Calculated properties

pyrite-type palladium diarsenide, (001) face, 6.1 Å film | DFT-PBE | avg. NN distance r_NN 2.428 Å | z_max − z_min of the slab's atomic positions 4.144 Å | closest atom–atom distance 2.419 Å
Ti2Mo3 (C2/m), (100) surface, 12.7 Å film | DFT-PBEsol | avg. NN distance r_NN 2.576 Å | z_max − z_min of the slab's atomic positions 11.05 Å | closest atom–atom distance 2.479 Å
HfSnS₂Se₂ (Pm), 2D sheet, 2 layers | PBE+D3(BJ) | avg. NN distance r_NN 2.579 Å | separation of the outermost nuclei along the surface normal 9.111 Å | average layer spacing d_avg 6.018 Å
gallium bismide (P4/nmm), (100) face, 4.7 Å film | DFT-PBE | avg. NN distance r_NN 3.035 Å | z_max − z_min of the slab's atomic positions 2.234 Å | closest atom–atom distance 3.035 Å
ordered Sc₀.₅Al₀.₅N (R3̄m), (101̄0) face, 4.3 Å film | DFT (LDA) | avg. NN distance r_NN 1.919 Å | z_max − z_min of the slab's atomic positions 3.900 Å | closest atom–atom distance 1.765 Å
tantalum(III) nitride, (101̄0)-oriented film, about 8 Å thick, with V for the outermost Ta | DFT-PBEsol | avg. NN distance r_NN 2.029 Å | separation of the outermost nuclei along the surface normal 5.219 Å | minimum distance d_min from a substitution site to any atom in the rest of the slab 1.957 Å
fcc elemental tin, (110) face, 5.1 Å film | DFT-PBE | avg. NN distance r_NN 3.184 Å | z_max − z_min of the slab's atomic positions 3.106 Å | closest atom–atom distance 3.106 Å
PdAg₂ (C2/m), (100) face, 12.7 Å film | DFT-PBEsol | avg. NN distance r_NN 2.754 Å | z_max − z_min of the slab's atomic positions 11.24 Å | closest atom–atom distance 2.704 Å
zirconium orthogermanate (Cmmm), (010) face, 13.4 Å film | DFT-PBEsol | avg. NN distance r_NN 1.929 Å | z_max − z_min of the slab's atomic positions 12.74 Å | closest atom–atom distance 1.844 Å
GeSb₂Se₂Te₂ (R3m), 2D sheet, 1 layer | rev-vdW-DF2 | avg. NN distance r_NN 2.893 Å | separation of the outermost nuclei along the surface normal 10.62 Å | unit-cell parameter a 4.125 Å
Ga3SeS2 (C2/m), sheet, 2 layers | PBE+D3(BJ) | avg. NN distance r_NN 2.381 Å | separation of the outermost nuclei along the surface normal 12.77 Å | average layer spacing d_avg 7.821 Å
NiAs-type chromium monoantimonide (P6₃/mmc), (112̄0) face, 4.0 Å film | DFT-PBE | avg. NN distance r_NN 2.705 Å | z_max − z_min of the slab's atomic positions 2.916 Å | closest atom–atom distance 2.705 Å
ScNbGa2, (110) film, about 8 Å thick, with Ta for the outermost Nb | DFT-PBEsol | avg. NN distance r_NN 2.802 Å | separation of the outermost nuclei along the surface normal 6.530 Å | minimum distance d_min from a substitution site to any atom in the rest of the slab 2.727 Å
L12 YIn₃, (111) face, 5.3 Å film | DFT-r2SCAN | avg. NN distance r_NN 3.039 Å | z_max − z_min of the slab's atomic positions 2.902 Å | closest atom–atom distance 3.012 Å
MnGa, (110)-oriented film, about 9 Å thick ({100} on the underlying cubic axes), with Pt for the outermost Ga | DFT (LDA) | avg. NN distance r_NN 2.548 Å | separation of the outermost nuclei along the surface normal 7.750 Å | minimum distance d_min from a substitution site to any atom in the rest of the slab 2.564 Å
GaB₂N₂As (Cm), (010) face, 6.0 Å film | DFT (LDA) (remark: doubtful: the cells may differ in a second way, such as a distortion that only some of them made, so their differences needn't come from the stated change) | avg. NN distance r_NN 1.606 Å | z_max − z_min of the slab's atomic positions 7.234 Å | closest atom–atom distance 1.404 Å